Simulation summary

| crystal | case | method | remark | energy cost of removal at the easiest site found, with any ligands abstracted from the surface [eV] |
|---|---|---|---|---|
| H-passivated Ge(111), one H per top Ge, with 14.4 nm⁻² O added by adsorption | removal of one surface atom as GeO(g), surface area of 1.25 nm² per cell | HSE06//r2SCAN+rVV10 | not checked against measurements; a rebuilt layer, which a real surface needn't reach; an upper bound | 2.76 |